Computed values

Q: What does r2SCAN meta-GGA give for Ni8In2P (P4/mmm) (remark: metallic, and in good metals electrons carry most of the heat)?
A: The Pugh's ductility index (B/G) is 2.42, the speed of sound (longitudinal) is 5.62 km s⁻¹, the v_t is 2.90 km s⁻¹, the average sound velocity is 3.25 km s⁻¹, the Debye temperature is 419 K and the minimum lattice thermal conductivity κ_min is 1.2 W/(m K).

Q: What does r2SCAN meta-GGA give for EuNiGe2 (Cmcm) (remark: metallic, and in good metals electrons carry most of the heat)?
A: The Pugh's ductility index (B/G) is 1.75, the speed of sound (longitudinal) is 4.42 km s⁻¹, the v_t is 2.52 km s⁻¹, the average sound velocity is 2.80 km s⁻¹, the Debye temperature is 314 K and the minimum lattice thermal conductivity κ_min is 0.75 W/(m K).

Task: estimate the r2SCAN meta-GGA result for Y5Rh4Cu (P4/mmm) (remark: metallic, and in good metals electrons carry most of the heat).
Answer: Pugh's ductility index (B/G) 2.90, speed of sound (longitudinal) 4.49 km s⁻¹, v_t 2.18 km s⁻¹, average sound velocity 2.45 km s⁻¹, Debye temperature 268 K and minimum lattice thermal conductivity κ_min 0.67 W/(m K)

Task: estimate the r2SCAN+rVV10 result for Bi3AsSe3 (P21/m).
Answer: Pugh's ductility index (B/G) 1.89, speed of sound (longitudinal) 2.60 km s⁻¹, v_t 1.45 km s⁻¹, average sound velocity 1.61 km s⁻¹, Debye temperature 155 K and minimum lattice thermal conductivity κ_min 0.32 W/(m K)

Task: estimate the r2SCAN meta-GGA result for V2Mo2C3 (C2/m) (remark: metallic, and in good metals electrons carry most of the heat).
Answer: Pugh's ductility index (B/G) 1.53, speed of sound (longitudinal) 8.01 km s⁻¹, v_t 4.73 km s⁻¹, average sound velocity 5.24 km s⁻¹, Debye temperature 711 K and minimum lattice thermal conductivity κ_min 2.0 W/(m K)

Task: estimate the r2SCAN meta-GGA result for NaZn13 (Fm-3c) (remark: metallic, and in good metals electrons carry most of the heat).
Answer: Pugh's ductility index (B/G) 1.39, speed of sound (longitudinal) 4.86 km s⁻¹, v_t 2.94 km s⁻¹, average sound velocity 3.25 km s⁻¹, Debye temperature 387 K and minimum lattice thermal conductivity κ_min 0.95 W/(m K)

Q: What does r2SCAN meta-GGA give for Ba3In2Al2 (C2/m) (remark: metallic, and in good metals electrons carry most of the heat)?
A: The Pugh's ductility index (B/G) is 1.57, the speed of sound (longitudinal) is 3.37 km s⁻¹, the v_t is 1.98 km s⁻¹, the average sound velocity is 2.19 km s⁻¹, the Debye temperature is 196 K and the minimum lattice thermal conductivity κ_min is 0.37 W/(m K).

Q: What does r2SCAN meta-GGA give for YMnGa6 (P4/mmm) (remark: metallic, and in good metals electrons carry most of the heat)?
A: The Pugh's ductility index (B/G) is 1.68, the speed of sound (longitudinal) is 4.71 km s⁻¹, the v_t is 2.71 km s⁻¹, the average sound velocity is 3.01 km s⁻¹, the Debye temperature is 342 K and the minimum lattice thermal conductivity κ_min is 0.82 W/(m K).

Q: What does r2SCAN meta-GGA give for Hf2Ni2Pt (P4/mbm) (remark: metallic, and in good metals electrons carry most of the heat)?
A: The Pugh's ductility index (B/G) is 2.73, the speed of sound (longitudinal) is 4.42 km s⁻¹, the v_t is 2.19 km s⁻¹, the average sound velocity is 2.46 km s⁻¹, the Debye temperature is 295 K and the minimum lattice thermal conductivity κ_min is 0.79 W/(m K).

Q: What does r2SCAN meta-GGA give for Sc8C3O (R-3m) (remark: metallic, and in good metals electrons carry most of the heat)?
A: The Pugh's ductility index (B/G) is 1.59, the speed of sound (longitudinal) is 7.16 km s⁻¹, the v_t is 4.19 km s⁻¹, the average sound velocity is 4.65 km s⁻¹, the Debye temperature is 538 K and the minimum lattice thermal conductivity κ_min is 1.3 W/(m K).

Task: estimate the r2SCAN meta-GGA result for Sc3As2 (P4/m) (remark: metallic, and in good metals electrons carry most of the heat).
Answer: Pugh's ductility index (B/G) 1.72, speed of sound (longitudinal) 5.74 km s⁻¹, v_t 3.28 km s⁻¹, average sound velocity 3.65 km s⁻¹, Debye temperature 396 K and minimum lattice thermal conductivity κ_min 0.91 W/(m K)

Task: estimate the r2SCAN meta-GGA result for MoTeO6 (R-3).
Answer: Pugh's ductility index (B/G) 0.75, speed of sound (longitudinal) 6.28 km s⁻¹, v_t 4.35 km s⁻¹, average sound velocity 4.73 km s⁻¹, Debye temperature 614 K and minimum lattice thermal conductivity κ_min 1.6 W/(m K)